1. monoclinic NaNiO₂: r2SCAN+U root-mean-square displacement of oxygen atoms along a at 298 K 0.075 Å, RMS atomic displacement (O, b axis, 298 K) 0.066 Å, rms displacement of O along c at 298 K 0.075 Å
2. monoclinic Gd2 Ge1 O5 in C2/c: r2SCAN root-mean-square displacement of oxygen atoms along a at 298 K 0.099 Å, RMS atomic displacement (O, b axis, 298 K) 0.100 Å, rms displacement of O along c at 298 K 0.103 Å
3. tetragonal N2 O1 Sr3 Zn1 in P4/mmm: r2SCAN rms displacement of N along c at 298 K 0.087 Å, rms displacement of N perpendicular to c at 298 K 0.094 Å
4. triclinic B1 Ni1 O5 Rh1 in P-1: r2SCAN+U root-mean-square displacement of boron atoms along a at 298 K 0.062 Å, RMS atomic displacement (B, b axis, 298 K) 0.063 Å, rms displacement of B along c at 298 K 0.069 Å, root-mean-square displacement of oxygen atoms along a at 298 K 0.066 Å, RMS atomic displacement (O, b axis, 298 K) 0.071 Å, rms displacement of O along c at 298 K 0.073 Å
5. marcasite-type OsP₂ in Pnnm: r2SCAN root-mean-square displacement of osmium atoms along a at 298 K 0.045 Å, RMS atomic displacement (Os, b axis, 298 K) 0.043 Å, rms displacement of Os along c at 298 K 0.042 Å, root-mean-square displacement of phosphorus atoms along a at 298 K 0.051 Å, RMS atomic displacement (P, b axis, 298 K) 0.053 Å, rms displacement of P along c at 298 K 0.058 Å
6. Li6Gd(BO3)3 in P21/c: r2SCAN root-mean-square displacement of boron atoms along a at 298 K 0.080 Å, RMS atomic displacement (B, b axis, 298 K) 0.078 Å, rms displacement of B along c at 298 K 0.087 Å, root-mean-square displacement of oxygen atoms along a at 298 K 0.094 Å, RMS atomic displacement (O, b axis, 298 K) 0.090 Å, rms displacement of O along c at 298 K 0.109 Å
7. monoclinic O2 Sn1 V1 in C2/m: r2SCAN+U root-mean-square displacement of tin atoms along a at 298 K 0.097 Å, RMS atomic displacement (Sn, b axis, 298 K) 0.091 Å, rms displacement of Sn along c at 298 K 0.103 Å, root-mean-square displacement of vanadium atoms along a at 298 K 0.066 Å, RMS atomic displacement (V, b axis, 298 K) 0.064 Å, rms displacement of V along c at 298 K 0.074 Å
8. trigonal Al1 Ca1 F6 Li1 in P-31c: r2SCAN rms displacement of F along c at 298 K 0.111 Å, rms displacement of F perpendicular to c at 298 K 0.105 Å
9. orthorhombic Ni1 S5 Ta1 in Cmcm: r2SCAN+rVV10 root-mean-square displacement of nickel atoms along a at 298 K 0.076 Å, RMS atomic displacement (Ni, b axis, 298 K) 0.097 Å, rms displacement of Ni along c at 298 K 0.072 Å, root-mean-square displacement of tantalum atoms along a at 298 K 0.064 Å, RMS atomic displacement (Ta, b axis, 298 K) 0.092 Å, rms displacement of Ta along c at 298 K 0.072 Å
10. tetragonal Ag2 Ba1 Hg2 O4 in P4/nbm: r2SCAN rms displacement of Ag along c at 298 K 0.109 Å, rms displacement of Ag perpendicular to c at 298 K 0.159 Å, rms displacement of Ba along c at 298 K 0.113 Å, rms displacement of Ba perpendicular to c at 298 K 0.102 Å, rms displacement of Hg along c at 298 K 0.106 Å, rms displacement of Hg perpendicular to c at 298 K 0.106 Å
11. orthorhombic F1 O4 P1 Sn1 in Pnma: r2SCAN root-mean-square displacement of tin atoms along a at 298 K 0.066 Å, RMS atomic displacement (Sn, b axis, 298 K) 0.064 Å, rms displacement of Sn along c at 298 K 0.080 Å, root-mean-square displacement of phosphorus atoms along a at 298 K 0.083 Å, RMS atomic displacement (P, b axis, 298 K) 0.064 Å, rms displacement of P along c at 298 K 0.072 Å
12. tetragonal Au2 S4 Sr1 in I4₁/a: r2SCAN rms displacement of Sr along c at 298 K 0.103 Å, rms displacement of Sr perpendicular to c at 298 K 0.116 Å, rms displacement of Au along c at 298 K 0.075 Å, rms displacement of Au perpendicular to c at 298 K 0.097 Å, rms displacement of S along c at 298 K 0.087 Å, rms displacement of S perpendicular to c at 298 K 0.112 Å